{"compound": "CH3CHCH(a) → CH3CCH(a) + H(a) on the Rh(211) facet", "method": "harmonic transition-state theory on optB88-vdW//rev-vdW-DF2", "remark": "the same calculation in rev-vdW-DF2 missed its lab check on barriers", "log10 of the forward rate constant in s⁻¹ (200 °C)": 8.9, "log10 of the forward rate constant in s⁻¹ (300 °C)": 9.6, "log10 of the forward rate constant in s⁻¹ (400 °C)": 10.0, "log10 of the backward rate constant in s⁻¹ (300 °C, per site at unit coverages)": 5.3}
{"compound": "conversion of adsorbed CHCHCHC and adsorbed oxygen into adsorbed CCHCHC and adsorbed OH on Ru(10-11)", "method": "harmonic transition-state theory on rev-vdW-DF2", "remark": "this method missed its lab check on barriers", "log10 of the forward rate constant in s⁻¹ (200 °C, per site at unit coverages)": -0.7, "log10 of the forward rate constant in s⁻¹ (300 °C, per site at unit coverages)": 1.8, "log10 of the forward rate constant in s⁻¹ (400 °C, per site at unit coverages)": 3.5, "log10 of the backward rate constant in s⁻¹ (300 °C, per site at unit coverages)": 2.9}
{"compound": "the reaction O3* → O2* + O* on Ir(111) precovered with 5.8 O per nm²", "system": "1.03 nm² cell", "method": "harmonic transition-state theory on RPBE//rev-vdW-DF2", "remark": "an adsorbed state may be short-lived; it may split as it lands; no saddle was found on the path", "log10 of the forward rate constant in s⁻¹ (200 °C)": 13.0, "log10 of the forward rate constant in s⁻¹ (300 °C)": 13.0, "log10 of the forward rate constant in s⁻¹ (400 °C)": 13.1}
{"compound": "loss of one Br atom from adsorbed Ti(NH3)Br3 to the N/Ti-terminated TiN(100) surface, leaving Ti(NH3)Br2* and Br*", "method": "harmonic transition-state theory on rev-vdW-DF2", "remark": "this method missed its lab check on barriers", "log10 of the forward rate constant in s⁻¹ (200 °C)": 4.6, "log10 of the forward rate constant in s⁻¹ (300 °C)": 6.1, "log10 of the forward rate constant in s⁻¹ (400 °C)": 7.2, "log10 of the backward rate constant in s⁻¹ (300 °C, per site at unit coverages)": 11.3}
{"compound": "conversion of adsorbed (CH3)3CN and adsorbed oxygen into adsorbed CH3C(CH2)(CH3)N and adsorbed OH on Mo(111)", "method": "harmonic transition-state theory on optB88-vdW//rev-vdW-DF2", "remark": "the same calculation in rev-vdW-DF2 missed its lab check on barriers", "log10 of the forward rate constant in s⁻¹ (200 °C, per site at unit coverages)": 2.5, "log10 of the forward rate constant in s⁻¹ (300 °C, per site at unit coverages)": 4.2, "log10 of the forward rate constant in s⁻¹ (400 °C, per site at unit coverages)": 5.4, "log10 of the backward rate constant in s⁻¹ (300 °C, per site at unit coverages)": 8.0}
{"compound": "decomposition of SiH3SiH2* to SiH3* + SiH2* on the Si-terminated (10-11) facet of hexagonal-phase MoSi2", "method": "harmonic transition-state theory on r2SCAN+rVV10//rev-vdW-DF2", "remark": "the same calculation in rev-vdW-DF2 missed its lab check on barriers; a bond is so stretched that an adsorbate may be little more than its pieces; further bonds break past the saddle", "log10 of the forward rate constant in s⁻¹ (200 °C)": 9.9, "log10 of the forward rate constant in s⁻¹ (300 °C)": 10.6, "log10 of the forward rate constant in s⁻¹ (400 °C)": 11.2}
{"compound": "the reaction SiCl3CH3* → CH3* + SiCl3* on Si-terminated ZrSi2(021) (axes c < a < b)", "method": "harmonic transition-state theory on optB88-vdW//rev-vdW-DF2", "remark": "the same calculation in rev-vdW-DF2 missed its lab check on barriers", "log10 of the forward rate constant in s⁻¹ (200 °C)": -6.0, "log10 of the forward rate constant in s⁻¹ (300 °C)": -2.9, "log10 of the forward rate constant in s⁻¹ (400 °C)": -0.6, "log10 of the backward rate constant in s⁻¹ (300 °C, per site at unit coverages)": -11.4, "log10 of the reaction probability per collision from the gas (300 °C)": -14.8}
{"compound": "elementary step Ti(N(CH3)2)2Cl2* + Al(C2H5)2* → Ti(N(CH3)2)2Cl* + Al(C2H5)2Cl* over the Al-terminated (110) surface of Al3Ti", "method": "harmonic transition-state theory on optB88-vdW//rev-vdW-DF2", "remark": "the same calculation in rev-vdW-DF2 missed its lab check on barriers", "log10 of the forward rate constant in s⁻¹ (200 °C, per site at unit coverages)": 6.0, "log10 of the forward rate constant in s⁻¹ (300 °C, per site at unit coverages)": 7.1, "log10 of the forward rate constant in s⁻¹ (400 °C, per site at unit coverages)": 7.9, "log10 of the backward rate constant in s⁻¹ (300 °C, per site at unit coverages)": 6.6}